Calculated properties

Q: What does HSE06 on r2SCAN geometries give for an O atom (bonded to 1 In and 3 Ga at 1.86 to 2.28 Å) in a-InGaO (In:Ga = 1:5) (defect-free, quenched sample 2) (remark: such values missed their lab check; a learned potential made the glass)?
A: The NQCC C_Q for ¹⁷O is -3.26 MHz.

Q: What does HSE06 on r2SCAN geometries give for an O atom (of a hydroxyl; neighbours Zn at 2.25 Å (which has 5 O), In at 2.33 Å (6 O), In at 2.48 Å (5 O); H at 0.969 Å; 0.97 Å from the defect) at interstitial H (charge +1; as a hydroxyl; nearest metals Zn at 2.6 Å, In at 2.8 Å, Zn at 2.8 Å, In at 2.9 Å and Ga at 3.0 Å) in amorphous 5:1:3 indium-gallium-zinc oxide (remark: such values missed their lab check; a learned potential made the glass; includes a lasting rearrangement of the glass)?
A: The NQCC C_Q for ¹⁷O is -6.72 MHz and the η (EFG) is 0.56.

Q: What does LAK on r2SCAN geometries give for an O atom (bonded to 3 Ga; 3.39 Å from the defect) (the lower in coupling of 2 such) at interstitial H (charge -1; as a hydroxyl; nearest metals Ga at 2.0 Å, Ga at 2.5 Å, Ga at 2.5 Å, Ga at 3.1 Å and Ga at 3.7 Å) in amorphous Ga<sub>2</sub>O<sub>3</sub> (a-Ga<sub>2</sub>O<sub>3</sub>) (remark: such values missed their lab check; a learned potential made the glass; metals trap two of the electrons, and in HSE06 such forms are almost never as stable as charge +1)?
A: The NQCC C_Q for ¹⁷O is 5.31 MHz.

Q: What does LAK on r2SCAN geometries give for an O atom (bonded to 4 In at 2.11 to 2.29 Å) in amorphous In<sub>2</sub>O<sub>3</sub> (a-In<sub>2</sub>O<sub>3</sub>) (defect-free, quenched sample 3) (remark: such values missed their lab check; a learned potential made the glass; the sign means little, as η is near 1)?
A: The NQCC C_Q for ¹⁷O is 2.69 MHz.

Task: estimate the LAK on r2SCAN geometries result for an O atom (bonded to 1 In and 2 Ga; 3.41 Å from the defect) at an O vacancy holding two H (charge +2; as one H on metal and a hydroxyl; the missing O was bonded to 3 In; nearest metals In at 1.8 Å, In at 2.3 Å, In at 2.3 Å, In at 3.2 Å and In at 3.6 Å) in amorphous 10:1:1 indium-gallium-zinc oxide (remark: such values missed their lab check; a learned potential made the glass).
Answer: NQCC C_Q for ¹⁷O 5.07 MHz

Q: What does LAK on r2SCAN geometries give for an O atom (neighbours Ga at 1.83 Å (which has 3 O), In at 2.03 Å (5 O), Zn at 2.10 Å (4 O); 3.14 Å from the defect) at an O vacancy (charge 0; the missing O was bonded to 1 In, 1 Ga and 1 Zn; nearest metals In at 1.6 Å, Ga at 1.7 Å, Zn at 1.8 Å, In at 3.7 Å and Zn at 4.0 Å) in InGaZnO<sub>4</sub> (amorphous, low density, 4.75 g/cm³) (remark: such values missed their lab check; a learned potential made the glass)?
A: The NQCC C_Q for ¹⁷O is -4.61 MHz and the η (EFG) is 0.66.

Task: estimate the DFT-r2SCAN result for an O atom (bonded to 2 In and 2 Zn; 2.83 Å from the defect) at an O vacancy holding one H (charge +1; as H on metal; the missing O was bonded to 1 In and 3 Zn; nearest metals Zn at 1.9 Å, Zn at 1.9 Å, Zn at 1.9 Å, In at 2.4 Å and Zn at 3.4 Å) in amorphous 1:1:4 indium-gallium-zinc oxide (remark: such values missed their lab check; a learned potential made the glass).
Answer: NQCC C_Q for ¹⁷O -3.49 MHz and η (EFG) 0.87

Q: What does HSE06 on r2SCAN geometries give for an O atom (bonded to 1 Ga and 2 Zn; 3.40 Å from the defect) at an O vacancy (charge 0; the missing O was bonded to 2 In and 1 Ga; nearest metals In at 2.0 Å, In at 2.4 Å, Ga at 2.6 Å, Zn at 3.1 Å and In at 3.8 Å) in amorphous 1:1:2 indium-gallium-zinc oxide (remark: such values missed their lab check; a learned potential made the glass)?
A: The NQCC C_Q for ¹⁷O is 4.66 MHz.